Simulation summary

DFT-r2SCAN run on amorphous InGaZnO4 quenched at 270 K/ps, O atom (bonded to 1 In, 1 Ga and 1 Zn; 3.46 Å from the defect) at an O vacancy (charge +2; the missing O was bonded to 2 Ga and 1 Zn; nearest metals Ga at 2.1 Å, Ga at 2.7 Å, Zn at 2.7 Å, Ga at 3.4 Å and Zn at 3.9 Å) (remark: not checked against measurements; a learned potential made the glass; without the cell's charged background, about 0.2 eV higher per unit of positive charge; with the core hole its sign may differ) finished: O 1s binding energy shift without final-state effects, relative to the O average in the defect-free film = -0.22 eV, initial-state contribution to the O 1s binding energy shift, referenced to the same atom with no defect present = 0.29 eV